Q: What does DFT (r2SCAN) give for cerium nickel borocarbide (CeNi2B2C) in I4/mmm?
A: The magnetization is 0.092 T and the spin polarisation at the Fermi level is 20 %.

Q: What does DFT (r2SCAN) give for Cs2Cd2F7 in C2/m?
A: The magnetization is 0.053 T and the spin polarisation at the Fermi level is -100 %.